1. AgCuCdGeSe4 in I-4: r2SCAN+rVV10 formation energy -0.37 eV per atom
2. W₂CoYO₈ in No. 3: r2SCAN+U formation energy -2.44 eV per atom